triclinic Ca₂Mg₂N₆NbTa in P1, triclinic, m/n superlattice, m = 2, n = 2 / HSE06 / ρ: 4.840 g/cc / nearest-neighbor distance averaged over all atoms: 2.056 angstrom / lattice constant a: 5.947 angstrom / cell length b: 5.948 angstrom / unit-cell edge length c: 10.85 angstrom / mean interatomic distance between niobium and its 5 nearest neighbouring atoms: 2.049 angstrom
TaNbS4 in R3m, 2 + 2 superlattice / r2SCAN+D3(BJ) / ρ: 5.798 g/cc / nearest-neighbor distance averaged over all atoms: 2.468 angstrom / lattice constant a: 3.345 angstrom / unit-cell edge length c: 71.32 angstrom / mean interatomic distance between tantalum and its 6 nearest neighbouring atoms: 2.466 angstrom / mean interatomic distance between niobium and its 6 nearest neighbouring atoms: 2.470 angstrom
cubic Co₄HfZn in F-43m, cubic / PBEsol / ρ: 10.90 g/cc / nearest-neighbor distance averaged over all atoms: 2.472 angstrom / lattice constant a: 6.637 angstrom / mean interatomic distance between cobalt and its 6 nearest neighbouring atoms: 2.347 angstrom
orthorhombic Al₂HfNi₂Pd₂Ti in Pmn2₁, orthorhombic, m/n superlattice, m = 2, n = 2 / r2SCAN / ρ: 8.770 g/cc / nearest-neighbor distance averaged over all atoms: 2.597 angstrom / lattice constant a: 4.340 angstrom / cell length b: 8.713 angstrom / unit-cell edge length c: 6.114 angstrom / mean interatomic distance between hafnium and its 8 nearest neighbouring atoms: 2.702 angstrom
tetragonal Cd₂IrSn₂ in P4/nbm, tetragonal, m/n superlattice, m = 2, n = 2 / PBEsol / ρ: 9.382 g/cc / nearest-neighbor distance averaged over all atoms: 2.725 angstrom / lattice constant a: 6.359 angstrom / unit-cell edge length c: 11.46 angstrom / mean interatomic distance between tin and its 9 nearest neighbouring atoms: 3.107 angstrom / mean interatomic distance between cadmium and its 9 nearest neighbouring atoms: 3.110 angstrom
orthorhombic FeRu₂Sc₃ in Cmmm, orthorhombic / PBEsol / ρ: 6.910 g/cc / nearest-neighbor distance averaged over all atoms: 2.719 angstrom / lattice constant a: 4.449 angstrom / cell length b: 13.39 angstrom / unit-cell edge length c: 3.169 angstrom / mean interatomic distance between iron and its 8 nearest neighbouring atoms: 2.744 angstrom
TaTiW2 in P4/mmm, 1 + 1 superlattice / r2SCAN / ρ: 15.06 g/cc / nearest-neighbor distance averaged over all atoms: 2.774 angstrom / lattice constant a: 4.528 angstrom / unit-cell edge length c: 3.207 angstrom / mean interatomic distance between titanium and its 8 nearest neighbouring atoms: 2.774 angstrom / mean interatomic distance between tantalum and its 8 nearest neighbouring atoms: 2.774 angstrom
tetragonal Bi₂O₈TaV in I-4m2, tetragonal, m/n superlattice, m = 1, n = 1 / HSE06 / ρ: 7.165 g/cc / nearest-neighbor distance averaged over all atoms: 1.878 angstrom / lattice constant a: 7.386 angstrom / unit-cell edge length c: 6.608 angstrom / mean interatomic distance between vanadium and its 4 nearest neighbouring atoms: 1.708 angstrom / mean interatomic distance between tantalum and its 4 nearest neighbouring atoms: 1.844 angstrom
tetragonal AgAuTa₆ in P4/mmm, tetragonal, m/n superlattice, m = 1, n = 1 / r2SCAN / ρ: 16.18 g/cc / nearest-neighbor distance averaged over all atoms: 2.834 angstrom / lattice constant a: 3.365 angstrom / unit-cell edge length c: 12.60 angstrom / mean interatomic distance between gold and its 14 nearest neighbouring atoms: 3.058 angstrom / mean interatomic distance between silver and its 14 nearest neighbouring atoms: 3.070 angstrom
hexagonal LaCmBr₃Cl₃ in P-6, hexagonal, m/n superlattice, m = 1, n = 1 / PBEsol / ρ: 5.647 g/cc / nearest-neighbor distance averaged over all atoms: 2.938 angstrom / lattice constant a: 7.609 angstrom / unit-cell edge length c: 4.293 angstrom / mean interatomic distance between chlorine and its 3 nearest neighbouring atoms: 2.911 angstrom / mean interatomic distance between bromine and its 3 nearest neighbouring atoms: 3.023 angstrom
orthorhombic B₃NbTa in Amm2, orthorhombic, m/n superlattice, m = 1, n = 1 / r2SCAN / ρ: 10.15 g/cc / nearest-neighbor distance averaged over all atoms: 2.046 angstrom / lattice constant a: 3.121 angstrom / cell length b: 3.302 angstrom / unit-cell edge length c: 19.45 angstrom / mean interatomic distance between niobium and its 7 nearest neighbouring atoms: 2.422 angstrom
tetragonal AgCdCuS₂Se₂Sn in P-4, tetragonal, m/n superlattice, m = 2, n = 2 / r2SCAN / ρ: 5.302 g/cc / nearest-neighbor distance averaged over all atoms: 2.435 angstrom / lattice constant a: 5.723 angstrom / unit-cell edge length c: 11.94 angstrom / mean interatomic distance between selenium and its 4 nearest neighbouring atoms: 2.572 angstrom / mean interatomic distance between sulfur and its 4 nearest neighbouring atoms: 2.468 angstrom
Rb2CuP in Cmcm / HSE06 / ρ: 3.701 g/cc / nearest-neighbor distance averaged over all atoms: 2.867 angstrom / lattice constant a: 10.40 angstrom / cell length b: 7.530 angstrom / unit-cell edge length c: 6.082 angstrom / mean interatomic distance between copper and its 2 nearest neighbouring atoms: 2.251 angstrom
orthorhombic Ag₆InSn in Cmmm, orthorhombic, m/n superlattice, m = 1, n = 1 / r2SCAN / ρ: 9.823 g/cc / nearest-neighbor distance averaged over all atoms: 2.965 angstrom / lattice constant a: 5.978 angstrom / cell length b: 8.343 angstrom / unit-cell edge length c: 5.971 angstrom / mean interatomic distance between indium and its 12 nearest neighbouring atoms: 2.971 angstrom
rhombohedral AgCuGaRuSc₄ in R-3m, rhombohedral, m/n superlattice, m = 2, n = 2 / r2SCAN / ρ: 6.011 g/cc / nearest-neighbor distance averaged over all atoms: 2.791 angstrom / lattice constant a: 4.663 angstrom / unit-cell edge length c: 45.94 angstrom / mean interatomic distance between copper and its 14 nearest neighbouring atoms: 3.031 angstrom / mean interatomic distance between silver and its 14 nearest neighbouring atoms: 3.073 angstrom
orthorhombic CrFeIr₆ in Pmma, orthorhombic, m/n superlattice, m = 2, n = 2 / PBEsol (remark: not the ground state) / ρ: 19.44 g/cc / nearest-neighbor distance averaged over all atoms: 2.647 angstrom / lattice constant a: 5.340 angstrom / cell length b: 3.776 angstrom / unit-cell edge length c: 10.69 angstrom / mean interatomic distance between chromium and its 12 nearest neighbouring atoms: 2.664 angstrom
orthorhombic Cr₂Nb₅V₅ in Pmma, orthorhombic, m/n superlattice, m = 2, n = 2 / r2SCAN / ρ: 7.620 g/cc / nearest-neighbor distance averaged over all atoms: 2.542 angstrom / lattice constant a: 13.30 angstrom / cell length b: 3.113 angstrom / unit-cell edge length c: 8.668 angstrom / mean interatomic distance between vanadium and its 8 nearest neighbouring atoms: 2.639 angstrom
tetragonal Fe₂LaSn₂ in I4/mmm, tetragonal / r2SCAN / ρ: 7.336 g/cc / nearest-neighbor distance averaged over all atoms: 2.787 angstrom / lattice constant a: 4.315 angstrom / unit-cell edge length c: 11.87 angstrom / mean interatomic distance between iron and its 8 nearest neighbouring atoms: 2.845 angstrom
tetragonal As₄BaIn₄Sr₃ in I4mm, tetragonal / r2SCAN / ρ: 5.039 g/cc / nearest-neighbor distance averaged over all atoms: 2.756 angstrom / lattice constant a: 6.357 angstrom / unit-cell edge length c: 18.91 angstrom / ⟨d_NN⟩ for As: 2.550 angstrom
orthorhombic CrFePt₂ in Pmm2, orthorhombic / r2SCAN (remark: not the ground state) / ρ: 14.18 g/cc / nearest-neighbor distance averaged over all atoms: 2.678 angstrom / lattice constant a: 2.801 angstrom / cell length b: 4.521 angstrom / unit-cell edge length c: 4.606 angstrom / mean interatomic distance between platinum and its 12 nearest neighbouring atoms: 2.756 angstrom
GaP in P42/mnm / HSE06 / ρ: 3.883 g/cc / nearest-neighbor distance averaged over all atoms: 2.349 angstrom / lattice constant a: 6.673 angstrom / unit-cell edge length c: 3.868 angstrom / mean interatomic distance between gallium and its 4 nearest neighbouring atoms: 2.372 angstrom; vs experiment: GaP (zincblende, F-43m): density = 4.13 g/cm³ (300 K)
orthorhombic PtSi₂Ti in Cmcm, orthorhombic / r2SCAN / ρ: 8.077 g/cc / nearest-neighbor distance averaged over all atoms: 2.425 angstrom / lattice constant a: 3.580 angstrom / cell length b: 18.07 angstrom / unit-cell edge length c: 3.803 angstrom / mean interatomic distance between titanium and its 10 nearest neighbouring atoms: 2.850 angstrom
trigonal PtSe₄Ta in P-3m1, trigonal, m/n superlattice, m = 1, n = 1 / r2SCAN+D3(BJ) / ρ: 8.605 g/cc / nearest-neighbor distance averaged over all atoms: 2.551 angstrom / lattice constant a: 3.605 angstrom / unit-cell edge length c: 11.86 angstrom / mean interatomic distance between platinum and its 6 nearest neighbouring atoms: 2.489 angstrom / mean interatomic distance between tantalum and its 6 nearest neighbouring atoms: 2.613 angstrom
rhombohedral molybdenum(IV) oxide (MoO₂) in R3m, rhombohedral / r2SCAN+rVV10 / ρ: 6.335 g/cc / nearest-neighbor distance averaged over all atoms: 2.029 angstrom / lattice constant a: 2.810 angstrom / unit-cell edge length c: 14.71 angstrom / mean interatomic distance between molybdenum and its 6 nearest neighbouring atoms: 2.029 angstrom; vs experiment: MoO2 (P21/c): density = 6470 kg/m³ (298 K)
tetragonal Al₄AsAu₃Sr₂ in P-4m2, tetragonal / r2SCAN / ρ: 7.383 g/cc / nearest-neighbor distance averaged over all atoms: 2.751 angstrom / lattice constant a: 4.531 angstrom / unit-cell edge length c: 10.40 angstrom / mean interatomic distance between strontium and its 18 nearest neighbouring atoms: 3.501 angstrom
orthorhombic ordered Hf₀.₅Zr₀.₅Ge in Pmc2₁, orthorhombic, m/n superlattice, m = 2, n = 2 / r2SCAN / ρ: 9.322 g/cc / nearest-neighbor distance averaged over all atoms: 2.692 angstrom / lattice constant a: 3.919 angstrom / cell length b: 5.366 angstrom / unit-cell edge length c: 7.031 angstrom / mean interatomic distance between hafnium and its 7 nearest neighbouring atoms: 2.818 angstrom
rhombohedral Au₈Ba₃Pt in R-3m, rhombohedral / r2SCAN / ρ: 13.18 g/cc / nearest-neighbor distance averaged over all atoms: 2.989 angstrom / lattice constant a: 5.750 angstrom / unit-cell edge length c: 28.82 angstrom / mean interatomic distance between gold and its 6 nearest neighbouring atoms: 2.889 angstrom
orthorhombic ordered Fe₃Al₀.₅Ga₀.₅ in Pmmn, orthorhombic, m/n superlattice, m = 2, n = 2 / PBEsol / ρ: 7.894 g/cc / nearest-neighbor distance averaged over all atoms: 2.448 angstrom / lattice constant a: 4.005 angstrom / cell length b: 5.660 angstrom / unit-cell edge length c: 8.014 angstrom / mean interatomic distance between gallium and its 8 nearest neighbouring atoms: 2.452 angstrom
orthorhombic AuPdV in Pmmn, orthorhombic, m/n superlattice, m = 2, n = 2 / PBEsol / ρ: 13.38 g/cc / nearest-neighbor distance averaged over all atoms: 2.672 angstrom / lattice constant a: 2.775 angstrom / cell length b: 8.257 angstrom / unit-cell edge length c: 7.676 angstrom / mean interatomic distance between palladium and its 12 nearest neighbouring atoms: 2.725 angstrom
orthorhombic CoFeGaMn in Pmm2, orthorhombic, m/n superlattice, m = 2, n = 2 / r2SCAN (remark: doubtful: the cell may not be fully relaxed) / ρ: 8.067 g/cc / lattice constant a: 4.047 angstrom / cell length b: 4.082 angstrom / unit-cell edge length c: 5.966 angstrom / mean interatomic distance between manganese and its 8 nearest neighbouring atoms: 2.552 angstrom / mean interatomic distance between iron and its 8 nearest neighbouring atoms: 2.492 angstrom
hexagonal GaGeTi₂ in P6₃/mmc, hexagonal / r2SCAN / ρ: 5.591 g/cc / nearest-neighbor distance averaged over all atoms: 2.578 angstrom / lattice constant a: 3.477 angstrom / unit-cell edge length c: 13.51 angstrom / mean interatomic distance between germanium and its 6 nearest neighbouring atoms: 2.531 angstrom
Tl2Al2P2SbAs in Pmm2, 1 + 1 superlattice / r2SCAN / ρ: 5.604 g/cc / nearest-neighbor distance averaged over all atoms: 2.538 angstrom / lattice constant a: 4.212 angstrom / cell length b: 4.231 angstrom / unit-cell edge length c: 11.99 angstrom / mean interatomic distance between arsenic and its 4 nearest neighbouring atoms: 2.589 angstrom